At the r2SCAN+rVV10 level, C14H12CoF2O6 [P21/c] shows an absolute difference between majority- and minority-spin VBM energies of 0.66 eV and an energy of the other spin channel's band edge above the conduction band minimum of 0.71 eV.

According to r2SCAN, La2Pt [Cmc21] has a volume of 30 Å³/atom.

According to r2SCAN, CrRh4IrGa2 [P4/mmm] has a Cr 3d orbital occupancy per atom of 4.9, a chromium 3d band centre (filled states only, Fermi level at zero) of -2.21 eV, a Rh 4d orbital occupancy per atom of 8.3, a rhodium 4d band centre (filled states only, Fermi level at zero) of -2.85 eV, an Ir 5d orbital occupancy per atom of 7.8 and an iridium 5d band centre (filled states only, Fermi level at zero) of -3.09 eV.

According to r2SCAN, Ag6Zn5Ga [Cmmm] has an imaginary part of the interband dielectric function at 3 eV of 11 and an imaginary part of the interband dielectric function at 5 eV of 2.9.

At the r2SCAN level, BaMg2Zn [Cmcm] shows a formation energy per atom of -0.1 eV atom⁻¹.

At the r2SCAN level, Pd2Cu2As [C2/c] shows an As quadrupolar coupling constant CQ (absolute value) of 42.5 MHz and a highest As NQR frequency of 22.1 MHz.

According to r2SCAN+rVV10, Cs2RbSbBr6 [P21/c] has an E above hull of 33 meV per atom, a cohesive energy of 2.92 eV atom⁻¹, a theoretical density of 3.93 g/cm3 and a ΔEf with SOC of -1.509 eV atom⁻¹.

According to r2SCAN, Ta2FeNiSn2 [I-42d] has an E above hull of 0.0 meV per atom, a cohesive energy of 5.45 eV atom⁻¹, a theoretical density of 11.3 g/cm3 and a ΔEf with SOC of -0.159 eV atom⁻¹.